Calculated properties

a-InGaZnO₄ cooled at a rate of 270 × 10¹² K/s, O atom (neighbours Ga at 1.87 Å (which has 4 O), Ga at 1.88 Å (4 O), In at 2.13 Å (4 O)), undefected host, quenched structure no. 1; r²SCAN (remark: not checked against measurements; a learned potential made the glass); initial-state O 1s binding energy relative to the average for oxygen in the defect-free film 0.64 eV
otherwise H-covered Si(001) with a (2×1) reconstruction, reaction SiH2Cl2(g) → SiHCl2* + H* (dissociative adsorption) at the two atoms of one dimer (bare Si and bare Si), cell cross-section 2.36 nm² parallel to the surface; transition-state theory on rev-vdW-DF2//r²SCAN+rVV10 (remark: r2SCAN+rVV10 missed its lab check on barriers); log10 of the number of barrier crossings per second per free site from the gas at 1 Torr, 400 °C 1.9; log10 of the number of barrier crossings per second per free site from the gas at 1 Torr, 600 °C 1.8; log10 of the number of barrier crossings per second per free site from the gas at 1 Torr, 800 °C 1.8; log10 of the number of barrier crossings per second per free site from the gas at 1 Torr, 1000 °C 1.8; log10[k(400 °C)/s⁻¹], starting from the adsorbed state 10.8; log10[k(600 °C)/s⁻¹], starting from the adsorbed state 11.1